Simulation summary

GaN, F–vacancy complex (F_N–V_Ga), charge +1, spin 1, about Cs symmetry, nucleus: Ga with 4 N at 1.92 to 1.95 Å, 1.92 Å from the atom with the most spin, mean of 2 alike by HSE06 hybrid DFT (remark: the ground state is unsure; the isotropic part lacks core polarization) → ⁶⁹Ga principal hyperfine coupling constant (smallest in magnitude) -51.4 MHz, intermediate-magnitude principal value of the ⁶⁹Ga hyperfine tensor -52.2 MHz, principal value of A(⁶⁹Ga) with the greatest magnitude -53.1 MHz